compound & symmetry & system & theory & remark & result \\
\hline
LiBaGaP2 & I-4m2, #119 & (100) surface, 6.0 Å thick & DFT (PBE) & - & vacuum work function 3.78 eV \\
KPt2S3 & R-3m & neutral Pt interstitial, 24-atom cell & r2SCAN meta-GGA & - & calculated largest eigenvalue gap in the neighborhood of the Fermi level 1.030 eV; calculated occupied-unoccupied gap 1.030 eV \\
indium monoselenide & R3m, #160 & two-dimensional (2D) nanosheet, 3L & PET-OMAD-S+D3(BJ) (machine-learned potential) & - & cleavage energy 0.52 J/m^2 \\
pyrite-type platinum dibismuthide & Pa-3, #205 & (001) surface, 13.4 Å thick & DFT (PBEsol) & - & vacuum work function 3.95 eV \\
AlGaCl6 & - & Hg substituting for Ga in a sheet, 1 in 4 & DFT (PBEsol) & - & substitution energy 3.43 eV \\
Mg3ZnO4 & R-3m & (11-20) surface, 4.5 Å film & MACE-MPA-0 (machine-learned potential) & - & surface energy σ 1.94 J/m^2 \\
KHgAs & P63/mmc, #194 & (11-20) surface, 4.5 Å thick & DFT (PBEsol) & - & surface energy σ 0.39 J/m^2 \\
ordered InP0.5Sb0.5 & R3m, #160 & (11-20) surface, 6.6 Å thick & DFT (PBE) & doubtful: it includes the strain energy of another functional's geometry & surface energy σ 0.39 J/m^2 \\